Formula	Symmetry	Method	Result
Cu2CoGa	P4/mmm	r2SCAN	unsigned quadrupole coupling constant (QCC) of Co 30.7 MHz; maximum cobalt nuclear quadrupole resonance (NQR) frequency 6.58 MHz; gallium electric field gradient (Vzz) 2.50 ×10²¹ V/m²; Ga quadrupolar asymmetry parameter ηQ 0.00; unsigned quadrupole coupling constant (QCC) of Ga 10.3 MHz; maximum gallium nuclear quadrupole resonance (NQR) frequency 5.16 MHz
Ca2 N1 Pd1 Ru1	P4/mmm	r2SCAN	E_form -0.59 eV atom⁻¹
Ag2Au6Ge	Cmmm	r2SCAN	average Bader volume of Ag 16.1 Å³; average Bader volume of Au 18.9 Å³; average Bader volume of Ge 15.5 Å³
As1 S2 Si1 Y4	P2/m	r2SCAN	dNN(Y–Si) 2.81 Å; dNN(Y–As) 2.85 Å; dNN(Y–S) 2.85 Å
Mg1 Rh1 Sc1	Pnma	r2SCAN	scandium electric field gradient (Vzz) 1.58 ×10²¹ V/m²; Sc quadrupolar asymmetry parameter ηQ 0.09; unsigned quadrupole coupling constant (QCC) of Sc 8.39 MHz; maximum scandium nuclear quadrupole resonance (NQR) frequency 1.80 MHz; magnesium electric field gradient (Vzz) -0.94 ×10²¹ V/m²; Mg quadrupolar asymmetry parameter ηQ 0.15
In3 La9 N2	P-3m1	r2SCAN	ρλ product along the least favorable axis 30.9 ×10⁻¹⁶ Ω m²; transport spin polarisation -9 %
La2Cu5Zn	Cmcm	r2SCAN	ρλ product along the least favorable axis 30.9 ×10⁻¹⁶ Ω m²
As2 Ge1 Rb2	Ibam	r2SCAN+rVV10	number of 4p electrons per rubidium atom in filled states 6.0; normalized first moment of the occupied Rb 4p projected density of states about the VBM -11.95 eV; number of 4s electrons per germanium atom in filled states 1.3; normalized first moment of the occupied Ge 4s projected density of states about the VBM -9.06 eV; number of 4p electrons per germanium atom in filled states 2.5; number of 4s electrons per arsenic atom in filled states 1.7